Computed values

monoclinic SbAsTe$_3$ [#6], Pm ordered phase, 50% dissimilar pairs
functional: DFT (r2SCAN)
volume: 33 Å³/atom

orthorhombic Hf$_2$NbFe$_4$Ge$_4$ [#71], spin-polarized, FM
functional: DFT (PBEsol)
volume: 14 Å³/atom